Calculated properties

When Nb4SrBaO12 (P2/m, #10) is calculated with DFT-r2SCAN, the electron effective mass is 0.87 electron masses. When a (010)-oriented surface of Ge3SSeTe (Cm, #8) (7.9 Å slab) is calculated with DFT-PBEsol, the electron affinity is 4.12 eV. When the (001) surface of La2AsSe (I41/amd) (12.1 Å film) is calculated with MS1, the density of states within about 0.2 eV of the Fermi level is 0.388 states/eV per atom. When a neutral C interstitial defect (C_i) in Ga2AgAu7Sb2 (I4/mmm, #139) (24 atoms per supercell, pure elements as reference) is calculated with PET-OMAD-S (machine-learned potential), the formation energy is 3.27 eV.